Simulation summary

The reaction PbCl2* → Pb vacancy + PbCl2(g) at a top Pb atom (originally bonded to 7 F) on (111) face of β-PbF<sub>2</sub> (in-plane supercell area: 1.35 nm2) was studied in HSE06-D3(BJ)//r2SCAN+rVV10 (remark: not checked against measurements; may include a rearrangement of the surface; the vacancy's form may be peculiar to r2SCAN+rVV10), where its E<sub>des</sub> of the etch product equals 2.93 eV.
Within ωB97M-V//ωB97X-D3(BJ), the product complex of the gas-phase ligand exchange Pt(acac)2 + AlI3 → Pt(acac)I + Al(acac)I2 (singlet; acac: acetylacetonate) (remark: not checked against measurements) is found to have a ΔH_298 with respect to the isolated reactants of -219.1 kJ/mol.
Within r2SCAN, an O atom (bonded to 2 Ga; 3.89 Å from the defect) at interstitial H (charge +1; as a hydroxyl; nearest metals Ga at 2.4 Å, Ga at 2.5 Å, Ga at 2.6 Å, In at 2.8 Å and Ga at 2.8 Å) in amorphous In-Ga oxide (In:Ga = 1:5) (remark: not checked against measurements; a learned potential made the glass; without the cell's charged background, about 0.2 eV higher per unit of positive charge; with the core hole its sign may differ) is found to have an initial-state chemical shift of the O 1s binding energy from its mean in the defect-free film of -0.92 eV and an initial-state ΔBE(O 1s) vs. the same atom without the defect of 0.10 eV.
the reaction Al(iPr-amd)Cl2* → AlCl2* + iPr-amd* on Al/Cu-terminated θ-CuAl2(101) (iPr-amd: N,N'-diisopropylacetamidinate) was studied in harmonic transition-state theory on rev-vdW-DF2 (remark: this method missed its lab check on barriers), where its log10(k<sub>1</sub>/s⁻¹), forward step, T = 200 °C equals 1.5, its log10(k<sub>1</sub>/s⁻¹), forward step, T = 300 °C equals 3.5, its log10(k<sub>1</sub>/s⁻¹), forward step, T = 400 °C equals 4.8, its log10 of the reverse reaction rate per site in s⁻¹ at unit coverages and 300 °C equals 3.5 and its log10 of the probability of reaction per surface impingement from the gas at 300 °C equals -6.8.
Within TASK on r2SCAN geometries, heavily phosphorus-doped Si<sub>3</sub>Ge (P-4m2, doping concentration 3.8 × 10²⁰ cm⁻³, 1.04% of the Si sublattice) (ordered alloy, periodic array of neutral dopants, site next to 4 Si, undoped r2SCAN lattice, site symmetry -42m, no SOC) (remark: not checked against measurements; another form is close in energy, and other methods may prefer it; the sampled k-points may miss some valleys) is found to have a Fermi energy E<sub>F</sub> above the conduction-band minimum (CBM) of 0.349 eV.
A Si atom (bonded to 3 H and Si, and to O and Hf of the surface) of intact adsorbed Si2H6 on pristine monoclinic HfO<sub>2</sub>(001) (areal coverage of 0.95 per square nanometer) was studied in r2SCAN+rVV10 (remark: the surface is metastable, as it has a lower form; at best metastable, as a reacted form is lower; a bond of the surface opens), where its shortest Si-H bond distance equals 1.55 angstrom, its max. Si-H bond distance equals 1.70 angstrom, its Si–Si bond length equals 2.33 angstrom, its bond length between adsorbate Si and surface O equals 1.70 angstrom, its bond length between adsorbate Si and surface Hf equals 2.94 angstrom and its height along the surface normal, measured from the adsorbate-free slab's topmost heavy atom equals 0.8 angstrom.
Within RPBE on r2SCAN geometries, Ta-site Ge in amorphous Ir<sub>45</sub>Ta<sub>55</sub> (average over sites) (remark: not checked against measurements; a learned potential made the glass; some hops end in hardly any well; only 2 sites gave a value; sites were chosen for an easy hop of the host's atom) is found to have an E<sub>m</sub> into a neighbouring V_Ta of 0.27 eV.
Within harmonic transition-state theory on RPBE//rev-vdW-DF2, the dissociation of adsorbed CH<sub>3</sub>CHCH<sub>2</sub> into adsorbed CH<sub>2</sub>CHCH<sub>2</sub> and H on AlCl-precovered Al/Co-terminated CoAl(110) (6.6 AlCl/nm²) (periodic surface cell of 0.91 square nanometres) (remark: the layer rearranges into a higher form than its reference, and a lower one may exist) is found to have a log10 of the probability of reaction per impinging gas molecule at 300 °C, provided the layer does not block it of -25.2.
Within r2SCAN, HfO<sub>2</sub>/GaAs(110) interface with a nearby arsenic vacancy (depth 5.0 Å into GaAs from interface 1 (top GaAs(110)/HfO<sub>2</sub> interface), bonded to 4 Ga) (remark: one site in one model; the same calculation in HSE06 missed its lab check) is found to have an effective correlation energy U for defect charge q = +2 of -0.34 eV, an effective correlation energy U for defect charge q = +1 of 1.01 eV and an effective correlation energy U for defect charge q = 0 of -0.01 eV.
An In atom (bonded to 5 O; 3.41 Å from the defect) at an O vacancy holding two H (charge 0; as two H on metals; the missing O was bonded to 2 In, 1 Ga and 1 Zn; nearest metals Zn at 2.1 Å, Ga at 2.1 Å, In at 2.2 Å, In at 2.3 Å and In at 3.4 Å) in amorphous In-Ga-Zn oxide (In:Ga:Zn = 5:1:3) was studied in r2SCAN (remark: such values missed their lab check, which had only other elements; a learned potential made the glass), where its ¹¹⁵In NMR quadrupolar coupling parameter C_Q equals 175 MHz and its quadrupolar asymmetry parameter η<sub>Q</sub> equals 0.81.
Ga on Si's site next to a vacancy of Si in zinc-blende SiGe (F-43m) (an ordered alloy, charge 0, spin 1/2, about C1 symmetry, nucleus: Ge with 3 Si at 2.42 to 2.51 Å, 3.71 Å from the atom with the most spin) was studied in HSE06 (remark: rough, as it's sensitive to the k-mesh; the isotropic part lacks core polarization), where its smallest-magnitude principal value of the ⁷³Ge hyperfine tensor equals -21.8 MHz, its ⁷³Ge A-tensor principal component (second largest in magnitude) equals -22.6 MHz and its ⁷³Ge principal hyperfine coupling constant (largest in magnitude) equals -27.5 MHz.
Within PBEsol with a finer k-mesh on r2SCAN+rVV10 geometries, a shorted capacitor of tetragonal (P42/nmc) ZrO2 (100) between Ta-ended TaN(111) electrodes (8 cation planes thick, clamped to the polar phase's lattice, pseudocubic indices, fourfold axis in the plane along the polar phase's long axis, rock-salt TaN strained to fit the film, abrupt single-domain model) (remark: not checked against measurements; an electrode reconstructed; an electrode reconstructed in the reference capacitor) is found to have a relative energy E<sub>rel</sub> (reference: same electrode/film/electrode stack with a polar film) of 4 meV per formula unit.
Co substituting for Ga at an a-type threading edge dislocation (TED) in GaN (P6<sub>3</sub>mc, #186) (Burgers vector 1/3⟨11-20⟩, line along [0001], glide plane (1-100), core structure: 8 ring, one defect per 10.4 Å of line) was studied in HSE06 on r2SCAN geometries (remark: not checked against measurements), where its ground-state charge of the core-segregated defect with E<sub>F</sub> at the middle of the band gap equals -1 e, its stable q (bulk site, E<sub>F</sub> − E<sub>V</sub> = E<sub>g</sub>/2) equals -1 e, its core-site defect level (0/-1) above bulk E<sub>v</sub> equals 1.52 eV, its charge transition level ε(+1/0) in the bulk, relative to the VBM equals 0.08 eV and its charge transition level ε(0/-1) in the bulk, relative to the VBM equals 1.48 eV.
WCl<sub>5</sub>-adsorbed hydroxylated bixbyite In<sub>2</sub>O<sub>3</sub> (111) surface, 3.4 bridging OH groups/nm² (coverage 0.56 × 10¹⁴ cm⁻², molecular state) was studied in r2SCAN+rVV10 (remark: the gap nearly closes, so it's sensitive to the cell and method; a bond of the surface opens), where its net atoms-in-molecules (Bader) charge on the adsorbate equals -0.46 e, its vacuum-level change caused by the adsorbate equals 1.46 eV and its magnitude of the net Hirshfeld spin moment on the adsorbate equals 1.02 Bohr magnetons.
Within PBEsol, Sc-doped antipolar orthorhombic Pbca ZrO<sub>2</sub> with 12.5% Sc on the cation sites and 3.12% charge-compensating O vacancies on the O sites (+2% biaxial strain relative to the polar phase's (111) plane, lowest-energy orientation for this phase, one Zr<sub>28</sub>Sc<sub>4</sub>O<sub>62</sub> SQS cell) (remark: not checked against measurements) is found to have a ΔE relative to the m-phase film of -4.1 meV per formula unit.
a gallium dangling bond back-bonded to three N atoms with an Cl atom added, near the interface of SiO<sub>2</sub> on GaN(1-100) (d<sub>int</sub> = 0.6 Å (in GaN, from interface #1)) was studied in HSE06 (remark: one site in one model), where its total spin moment in charge state +1 equals 1 Bohr magnetons, its nearest-neighbor distance of the Cl atom, to Ga, charge state +1 equals 2.290 angstrom, its IAO charge on the chlorine atom (q = +1) equals 0.12 e and its Hirshfeld spin population of the most spin-polarized atom, Cl, charge state +1 equals 0.53 Bohr magnetons.